Simulation summary

formula  case  functional  remark  forward activation energy [eV]  activation energy for the reverse reaction, E_a,r [eV]  total-energy change from initial to final state [eV]
near-interface Si dangling bond (back bonds: 2 Si, 1 O) in a HfO₂/SiO₂/Si(001) stack  0.6 Å into the Si from interface 1, the upper (001) face of Si against SiO2, total charge 0, reaction: Si-H + HF → Si-F + H2  RPBE  one path at one site in one model; not checked against measurements  0.57  2.61  -2.04